1. Pt$_{6}$S$_{7}$O (R32): r²SCAN (remark: doubtful: the cell and its end members may not have kept one structure) alloy formation enthalpy from the Pm-3n parent compounds Pt$_{3}$O$_{4}$ and Pt$_{3}$S$_{4}$ 39.40 meV atom⁻¹
2. Pt$_{3}$SO$_{3}$ (R-3c): r2SCAN-L (remark: doubtful: it includes the strain energy of another functional's geometry) alloy formation enthalpy from the Pm-3n parent compounds Pt$_{3}$O$_{4}$ and Pt$_{3}$S$_{4}$ 52.49 meV atom⁻¹
3. Pt$_{3}$S$_{2}$O$_{2}$ (P4$_{2}$32): SevenNet-l3i5 (machine-learned potential) (remark: doubtful: the cell and its end members may not have kept one structure) alloy formation enthalpy from the Pm-3n parent compounds Pt$_{3}$O$_{4}$ and Pt$_{3}$S$_{4}$ 262.9 meV atom⁻¹